| Formula | Space group | Functional | Result |
|---|---|---|---|
| Mg2Pd2In | R-3m | r²SCAN | reflectance (450 nm) 38 %; reflectance (550 nm) 49 %; reflectance (633 nm) 70 %; reflectance (650 nm) 72 % |
| La2SnSe | Cmcm | r2SCAN+rVV10 | states at Fermi level with spin-orbit coupling 0.59 per eV per atom |
| CeTiO4 | P2/c | r²SCAN | hole mass (at 17° from c) 1.0 m_e; hole mass (at 17° from the normal to the bc plane) 2.2 m_e; hole mass (along b) 2.3 m_e |
| Sc2ZrAu4Zn2 | Amm2 | r²SCAN | electrons per atom (filled shells, Zn 3d) 10; band centre from the Fermi level (filled shells, Zn 3d) -7.36 eV |
| Ag4AuZn3 | Pmm2 | r²SCAN | mean Bader charge (Ag) -0.08 e; mean Bader charge (Au) -0.43 e; mean Bader charge (Zn) 0.25 e |
| PbCoF4 | I41/a | HSE | theoretical band gap 5.04 eV |
| Al2Si2O5(OH)4 | Cc | r2SCAN+rVV10 | elastic constant (C46) 1.3 GPa |
| HfZr5 | P6/mmm | r²SCAN | volume 22.9 Å³ per atom |